First-principles data

* (100) Ge2O5Sr surface (P-1), O termination above Sr, from the bulk band edges: r2SCAN ionization potential 7.7 eV
* (001) alpha-dizirconium oxide phosphate surface, ZrO3 termination above OP, from the bulk band edges: r2SCAN ionization potential 6.7 eV
* quartz-type BAsO4 (P3121), (10-10) surface, ending in O over half a plane of O, B (out of BAs), As (out of BAs), half a plane of O, O and O, from the bulk band edges: HSE06 ionization potential 10.7 eV
* (11-20) Ga2NiO6Sn surface (R3), O termination above O and O, from the bulk band edges: HSE06 ionization potential 8.9 eV
* (101) O4RhSb surface (I41md), Sb termination above O, from the bulk band edges: r2SCAN ionization potential 4.6 eV
* (110) tribarium diphosphide surface (Ia-3), Ba2P termination above Ba, from the bulk band edges: HSE06 ionization potential 3.3 eV
* Ag2ZnF5 (Cc), (100) surface, ending in half a plane of F over Ag, from the bulk band edges: r2SCAN ionization potential 7.5 eV
* Ba2HfS4 (I4/mmm), (110) surface, ending in half a plane of S over Ba2HfS2, from the bulk band edges: HSE06 ionization potential 6.2 eV